Simulation summary

With rev-vdW-DF2, we obtain for Rh(CH2CHCH2)3 on Rh(111) with 10.2 preadsorbed O atoms per nm² (supercell area of 1.57 nm²) (remark: this method missed its lab check on clean surfaces; an adsorbed state may be short-lived; it may split as it lands; it binds differently on the clean surface) a change in adsorption energy relative to the clean surface (positive = weaker binding) of 0.41 eV.
With optB88-vdW//rev-vdW-DF2, we obtain for MoOCl4 adsorbed on Mo(321) precovered with 7.2 CH3 per nm² (1.11 nm² cell) (remark: the same calculation in rev-vdW-DF2 missed its lab check on clean surfaces; the layer rearranges into a higher form than its reference, and a lower one may exist; it may split as it lands; the search may have missed a lower arrangement of the layer) a change in adsorption energy relative to the clean surface (positive = weaker binding) of 3.76 eV.
With optB88-vdW//rev-vdW-DF2, we obtain for SiH2I2 on O-precovered (12.3 O/nm²) Ru/Si-terminated CsCl-type RuSi(110) (supercell area of 0.97 nm²) (remark: the same calculation in rev-vdW-DF2 missed its lab check on clean surfaces; the surface itself rearranges; the layer rearranges into a lower form than its reference; it may split as it lands; the search may have missed a lower arrangement of the layer; may include a further rebuilding of the surface; it binds differently on the clean surface) a change in adsorption energy relative to the clean surface (positive = weaker binding) of 0.95 eV.
Calculations on Ru(Me-amd)2(CO)2 adsorbed on Ru(10-15) precovered with 10.6 B per nm² (1.69 nm² cell, Me-amd: N,N'-dimethylacetamidinate) with r2SCAN+rVV10//rev-vdW-DF2 (remark: the same calculation in rev-vdW-DF2 missed its lab check on clean surfaces; the surface itself rearranges; a bond is so stretched that an adsorbate may be little more than its pieces; an adsorbed state may be short-lived; the search may have missed a lower arrangement of the layer; the clean surface was searched harder than the layer; it binds differently on the clean surface) yield a change in adsorption energy relative to the clean surface (positive = weaker binding) of 2.70 eV.
Calculations on SiHCl2 adsorbed on Si-terminated tetragonal MoSi2(112) precovered with 3.6 (Cp) per nm² (supercell area of 1.65 nm²) with rev-vdW-DF2 (remark: this method missed its lab check on clean surfaces; the layer rearranges into a higher form than its reference, and a lower one may exist; an adsorbed state may be short-lived; the search may have missed a lower arrangement of the layer; the clean surface's cell may differ in width) yield a change in adsorption energy relative to the clean surface (positive = weaker binding) of 1.07 eV.
Calculations on HCOO adsorbed on Ir(211) precovered with hexafluoroacetylacetonate at 1.6 per nm² (1.82 nm² cell, hfac: hexafluoroacetylacetonate) with RPBE//rev-vdW-DF2 (remark: the same calculation in rev-vdW-DF2 missed its lab check on clean surfaces; the clean surface's cell may differ in width) yield a change in adsorption energy relative to the clean surface (positive = weaker binding) of 0.12 eV.
With rev-vdW-DF2, we obtain for MoO adsorbed on O-precovered (11.8 nm⁻²) Si-terminated Mo3Si(110) (supercell area of 1.35 nm²) (remark: this method missed its lab check on clean surfaces; the surface itself rearranges; the layer rearranges into a higher form than its reference, and a lower one may exist; the layer has a lower arrangement that the search missed; the clean surface was searched harder than the layer) a change in adsorption energy relative to the clean surface (positive = weaker binding) of 0.58 eV.
Calculations on HI adsorbed on Al-terminated RuAl(100) precovered with 5.6 I per nm² (1.07 nm² cell) with RPBE//rev-vdW-DF2 (remark: the same calculation in rev-vdW-DF2 missed its lab check on clean surfaces; an adsorbed state may be short-lived; it binds differently on the clean surface) yield a change in adsorption energy relative to the clean surface (positive = weaker binding) of 0.27 eV.